DFT results

NiCuAl2 (space group R3m) was studied in OFR2 (remark: doubtful), where its mean Fermi velocity equals 5.891 10⁵ m/s.